DFT results

| crystal | symmetry | system | functional | result |
|---|---|---|---|---|
| hexagonal ZrPtGa | P-62c, no. 190 | - | DFT (r2SCAN) | electronic DOS in a window of about ±0.4 eV centered on the Fermi energy 0.345 states/eV per atom |
| rhombohedral SrCa8Pd6 | R-3, no. 148 | neutral point defect v(Pd), periodic cell with 30 atoms | DFT (r2SCAN) | electronic DOS in a window of about ±0.4 eV centered on the Fermi energy 0.463 states/eV per atom |
| trigonal Ni2Ga2Al | P-3m1, no. 164 | - | TASK | electronic DOS in a window of about ±0.2 eV centered on the Fermi energy 0.229 states/eV per atom |
| Li3LaAs2 | P-3m1 | (10-10) surface, 18.7 Å film | r2SCAN+D3(BJ) | EA 3.51 eV |